[RPBE] Al3Zr (zirconium trialuminide) [I4/mmm, no. 139], native aluminum interstitial (Al_i), D023 structure (remark: not checked against measurements): effective formation energy (stoichiometric crystal at 300 °C) = 2.20 eV